First-principles data

At the HSE06 + spin-orbit coupling level, conduction-band electrons in monoclinic PtSnS4 (C2/m, no. 12) shows a Seebeck coefficient (1e+18 cm⁻³ doping, 600 K) of -726 μV/K, a Seebeck coefficient (1e+19 cm⁻³ doping, 600 K) of -528 μV/K, a Seebeck coefficient (1e+20 cm⁻³ doping, 600 K) of -333 μV/K and a Seebeck coefficient (1e+21 cm⁻³ doping, 600 K) of -154 μV/K.
According to r2SCAN + spin-orbit coupling, conduction-band electrons in cubic TbP (Fm-3m, no. 225) (remark: The undoped crystal's own electrons and holes change the coefficient by 10 μV/K or more up to 10²⁰ per cm³ at 300 K, up to 10²⁰ at 600 K and up to 10²¹ at 900 K, and the second set's often at heavier doping and lower temperature too. Those values hang on the overlap, and on giving electrons and holes the same relaxation time. r2SCAN can close a real gap. In the DFT code and without spin-orbit coupling, HSE06 gives these bands no gap) has a Seebeck coefficient (1e+18 cm⁻³ doping, 600 K) of -8 μV/K, a Seebeck coefficient (1e+19 cm⁻³ doping, 600 K) of -9 μV/K, a Seebeck coefficient (1e+20 cm⁻³ doping, 600 K) of -11 μV/K and a Seebeck coefficient (1e+21 cm⁻³ doping, 600 K) of -27 μV/K.